W6KTe8(10-11) surface (space group R-3, #148)
functional: r2SCAN
remark: on (10−11), next to W
barrier to splitting gaseous CH4 in r2SCAN: 0.94 eV
barrier to splitting adsorbed CH4 in r2SCAN: 1.10 eV
transition-state energy for splitting CH4 in r2SCAN: 0.94 eV

Ni3P2 (space group Cmcm, #63)
functional: r2SCAN
volume: 12.4 Å³/atom

BPO4NH3 (space group P3, #143)
functional: HSE06
calculated least direct gap: 8.11 eV

Ag2Tb5Sb (space group I4/mcm, #140)
functional: r²SCAN+rVV10
remark: 4f moments left out
net magnetic moment: 0.00 μB/atom

Ta3Ni5O12 (space group R3c, #161)
functional: r2SCAN
shear modulus: 63 GPa
Young's modulus: 170 GPa

Na5InC12(BH4)2 (space group P21/m, #11)
functional: r²SCAN+rVV10
formation energy: -0.17 eV/atom

CdGe3O7 (space group C2)
functional: HSE06
volume: 11.7 Å³/atom

In2ZnGeN4(100) surface (space group I-42m, #121)
functional: r2SCAN
surface energy: 2.01 J/m2

CrMg3N4 (space group I-42m, #121)
functional: HSE06
calculated band gap: 2.63 eV

Cd3Hg7CuGdTe4Se8(110) surface (space group P1, #1)
functional: r²SCAN+rVV10
surface energy: 0.31 J/m2

Sc23TlSe24S24 (space group P1, #1)
functional: r2SCAN
bulk modulus: 54 GPa

Zn2Mg4As2Te3(116) surface (space group I-4m2, #119)
functional: r²SCAN+rVV10
surface energy: 0.58 J/m2

Ti2Pb3O7 (space group Cmc21, #36)
functional: HSE06+D3
net magnetic moment: 0.00 μB/atom

Zr2NF2 (space group P-3m1, #164)
functional: r2SCAN
bulk modulus: 71 GPa

ordered Sn0.1Ge0.9 (space group P21, #4)
functional: r2SCAN
net magnetic moment: 0.00 μB/atom

alpha-WC, interstitial H
functional: r2SCAN
binding energy of one added H atom: -0.61 eV
volume that one added H atom takes up: 2.2 Å³
change of the cell's net moment with one H atom added: 0.00 μB

Pt2BP7F24(02-21) surface (space group R3m, #160)
functional: r²SCAN+rVV10
surface energy: 0.12 J/m2

Rh2LaP2(103) surface (space group P4/nmm, #129)
functional: r2SCAN
surface energy: 1.14 J/m2

Mn4Pd9In3 (space group I4/mmm)
functional: r2SCAN
net magnetic moment: 0.00 μB/atom

WMoO6 (space group P21/c)
functional: G₀W₀@r²SCAN
calculated band gap by G0W0: 3.28 eV

chalcopyrite CuAlS2 (space group I-42d)
functional: r²SCAN+rVV10
formation energy: -0.97 eV/atom

AlAuPd2(210) surface (space group P4/mbm, #127)
functional: r2SCAN
work function: 4.78 eV

Li3Sb(OH)6Cl2 (space group P63mc)
functional: r²SCAN+rVV10
formation energy: -1.51 eV/atom

ZnNiLa (space group C2/m, #12)
functional: r²SCAN, harmonic
lowest optical phonon at Γ (negative if imaginary) by r2SCAN: 47 cm⁻¹
highest phonon at Γ without the LO shift by r2SCAN: 228 cm⁻¹
lowest phonon among the waves that double the cell (negative if imaginary) by r2SCAN: 27 cm⁻¹
most imaginary phonon (negative, or 0 if there is none) by r2SCAN: 0 cm⁻¹
top of the phonon spectrum by r2SCAN: 229 cm⁻¹
mean phonon frequency by r2SCAN: 119 cm⁻¹